{"compound": "V3HC2O2", "space_group": "#164", "method": "DFT (PBE)", "elastic shear modulus [GPa]": 100, "elastic modulus [GPa]": 264}
{"compound": "AlB2", "space_group": "P6/mmm", "measured": "Young's modulus 500 GPa (platelet)", "method": "DFT (r2SCAN)", "elastic shear modulus [GPa]": 125, "elastic modulus [GPa]": 309}
{"compound": "CaOs4B4", "space_group": "P42/n", "system": "no spin", "method": "DFT (PBE)", "elastic shear modulus [GPa]": 84, "elastic modulus [GPa]": 226}
{"compound": "MgCu2Be3", "space_group": "#160", "method": "DFT (r2SCAN)", "elastic shear modulus [GPa]": 97, "elastic modulus [GPa]": 229}
{"compound": "TaNiB", "space_group": "#63", "method": "DFT (r2SCAN)", "elastic shear modulus [GPa]": 165, "elastic modulus [GPa]": 411}
{"compound": "VWB2", "space_group": "Amm2", "method": "DFT (PBE)", "elastic shear modulus [GPa]": 217.1, "elastic modulus [GPa]": 528}
{"compound": "KNa2Sb", "space_group": "#225", "method": "DFT (r2SCAN)", "elastic shear modulus [GPa]": 15.2, "elastic modulus [GPa]": 37}
{"compound": "Na2SnF6", "space_group": "#136", "method": "DFT (r2SCAN)", "elastic shear modulus [GPa]": 17.7, "elastic modulus [GPa]": 46}
{"compound": "YIrH6", "space_group": "R-3m", "method": "DFT (r2SCAN)", "elastic shear modulus [GPa]": 49, "elastic modulus [GPa]": 123}
{"compound": "RbBiCo2O6", "space_group": "#12", "method": "r²SCAN+rVV10", "elastic shear modulus [GPa]": 31, "elastic modulus [GPa]": 80}
{"compound": "TlPb2ScS4", "space_group": "#166", "method": "r²SCAN+rVV10", "elastic shear modulus [GPa]": 25.4, "elastic modulus [GPa]": 65.7}
{"compound": "KNbO2S", "space_group": "P4mm", "method": "r²SCAN+rVV10", "elastic shear modulus [GPa]": 35.9, "elastic modulus [GPa]": 92.3}
{"compound": "Cs2KBiF6", "space_group": "#87", "method": "r²SCAN+rVV10", "elastic shear modulus [GPa]": 9, "elastic modulus [GPa]": 26}
{"compound": "U5O13", "space_group": "Pbam", "method": "r²SCAN+U", "elastic shear modulus [GPa]": 64}
{"compound": "TlLuBi2O4I2", "space_group": "#123", "method": "r²SCAN+rVV10", "elastic shear modulus [GPa]": 35, "elastic modulus [GPa]": 87}
{"compound": "K2TaWO6", "space_group": "Fm-3m", "method": "DFT (PBE)", "elastic shear modulus [GPa]": 122.5, "elastic modulus [GPa]": 304}
{"compound": "hexagonal V2N", "method": "DFT (r2SCAN)", "elastic shear modulus [GPa]": 150.8, "elastic modulus [GPa]": 385}
{"compound": "NaNbV2O8", "space_group": "#4", "method": "r²SCAN+rVV10", "elastic shear modulus [GPa]": 36, "elastic modulus [GPa]": 87}
{"compound": "Hf2CuAl3", "space_group": "#166", "method": "DFT (r2SCAN)", "elastic shear modulus [GPa]": 97, "elastic modulus [GPa]": 234}
{"compound": "MgCuAs", "space_group": "#189", "method": "DFT (r2SCAN)", "elastic shear modulus [GPa]": 39, "elastic modulus [GPa]": 103}
{"compound": "ScIr2In", "space_group": "Fm-3m", "method": "DFT (r2SCAN)", "elastic shear modulus [GPa]": 92, "elastic modulus [GPa]": 239}
{"compound": "CsRbAu2", "space_group": "Fm-3m", "method": "r²SCAN+rVV10", "elastic shear modulus [GPa]": 9, "elastic modulus [GPa]": 23}
{"compound": "MgMn2Ru", "space_group": "#216", "method": "DFT (r2SCAN)", "elastic shear modulus [GPa]": 49, "elastic modulus [GPa]": 129}
{"compound": "delta-Ni5Ga3", "method": "DFT (PBE)", "elastic shear modulus [GPa]": 64, "elastic modulus [GPa]": 169}